Simulation summary

- Re(0001) with a terrace F density of 8.6 per nm², etch step *ReF3 + *F → ReF4(g) (the Re is an adatom, and takes F from the terrace), 1.05 nm² cell: RPBE//r2SCAN+rVV10 (remark: not checked against measurements) barrier height 0.39 eV, reverse reaction barrier with the products still adsorbed 0.77 eV
- clean Ru(0001), band of the S-C stretch of CH2 bonded to C and S (mixed with the skeletal bend at Ru bonded to 9 Ru and S; one mode per cell) at the reacting site after the step EtSH → SEt* + H* (EtSH dissociates at a bond to H), 1.0 nm² cell: rev-vdW-DF2 (remark: the product may have lower forms) d_avg of the bonds involved in the stretching mode 1.853 Å
- a-In–Ga–Zn–O with cation ratio In:Ga:Zn = 4:2:3, In atom (bonded to 5 O; 3.70 Å from the defect) at an O vacancy holding one H (charge +1; as H on metal; the missing O was bonded to 1 In, 1 Ga and 2 Zn; nearest metals Zn at 1.9 Å, Zn at 2.0 Å, Ga at 2.9 Å, Ga at 3.0 Å and In at 3.7 Å): HSE06 on r2SCAN geometries (remark: such values missed their lab check, which had only other elements; a learned potential made the glass; includes a lasting rearrangement of the glass) quadrupole coupling constant C_Q of ¹¹⁵In 347 MHz
- (Zn, W)-codoped w-GaN with Zn on 6.25% and W on 2.08% of cation sites, stress-free, one quasi-random Ga44Zn3WN48 cell: GGA-PBEsol (remark: not checked against measurements) unit-cell dimension a 3.194 Å, cell length c 5.195 Å
- initially bare anatase TiO2(101), after replacing 3.4 O per nm² by 2 Br each, 1.16 nm² cell: HSE06//r2SCAN+rVV10 shift of the vacuum level from the unmodified surface, relative to the potential deep in the slab 1.19 eV
- a-In–Ga–Zn–O with cation ratio In:Ga:Zn = 4:1:1, In atom (neighbours O at 2.08, 2.13, 2.19 and 2.22 Å; H at 1.80 Å; nearest metal Zn at 3.04 Å; 1.8 Å from the defect) at an O vacancy holding one H (charge +1; as H on metal; the missing O was bonded to 2 In, 1 Ga and 1 Zn; nearest metals In at 2.1 Å, Ga at 2.1 Å, In at 2.2 Å, Zn at 2.4 Å and Zn at 3.4 Å): HSE06 on r2SCAN geometries (remark: such values missed their lab check, which had only other elements; a learned potential made the glass) quadrupole coupling constant C_Q of ¹¹⁵In 380 MHz, EFG asymmetry parameter η 0.62
- methyl-functionalized amorphous SiO₂ (model of SiOCH) with 2.8 Si-CH₃/nm² and 1.4 OH/nm², reaction AsH3 → AsH2* + H* (with the H going to the surface's O, opening one of the surface's Si-O bonds), 1.45 nm² cell: HSE06-D3(BJ)//r2SCAN+rVV10 (remark: not checked against measurements; one patch of a glass that a learned potential made; the slab may have a lower form) final-state energy with products adsorbed, relative to reactants at infinite separation 1.20 eV
- N vacancy in a stack of monoclinic HfO2(010) between TiN(001) electrodes with 7.5 more O per nm², 4.4 Å inside the electrode from interface 1, at a site bonded to 6 Ti, 9.4×10¹³ per cm²: GGA-PBEsol (remark: one site in one model; not checked against measurements) ΔEf at the gate-electrode Fermi level, N₂ molecules as reference 2.78 eV
- solution-phase reaction Si(CH₃)₃(OSiH₃) + H₂O₂ → Si(CH₃)₃(OOH) + SiH₃(OH) (solvent: water), undissociated molecules at 1 mol/L in pure water, no explicit solvent: ωB97M-V/C-PCM//B3LYP-D4 (remark: checked against only a few measurements) ΔG at 25 °C 21.1 kJ mol⁻¹
- O adatom layer on the Si/Ti-terminated TiSi₂(131) slab (Strukturbericht C54, bulk lattice parameters a < b < c), 1.11 nm² cell: harmonic free energies on rev-vdW-DF2 (remark: not checked against measurements; rough, and ignores reactions; a lower bound, as no denser layer was counted) equilibrium θ under O₂ (10 Pa, 200 °C) 16.3 per nm², equilibrium θ under O₂ (10 Pa, 300 °C) 16.3 per nm², equilibrium θ under O₂ (10 Pa, 400 °C) 16.3 per nm²
- polar orthorhombic (Pca21) Hf0.5Zr0.5O2 with La on 3.12% of the cation sites and Ta on 3.12% of the cation sites, stress-free, one quasi-random Hf15Zr15LaTaO64 cell, uniform polarization reversal through the tetragonal structure: HSE06 on r2SCAN+rVV10 geometries calculated band gap (at the transition state) 5.47 eV
- bond-breaking step that turns adsorbed TiI4 into adsorbed TiI3 plus iodine adatom on N/Ti-terminated TiN(100): harmonic transition-state theory on r2SCAN+rVV10//rev-vdW-DF2 (remark: the same calculation in rev-vdW-DF2 missed its lab check on barriers; an adsorbed state has a lower form, perhaps behind a barrier; DFT didn't follow the whole path) log₁₀ of the forward rate constant kf (s⁻¹) at 200 °C 11.7, log₁₀ of the forward rate constant kf (s⁻¹) at 300 °C 11.8, log₁₀ of the forward rate constant kf (s⁻¹) at 400 °C 11.8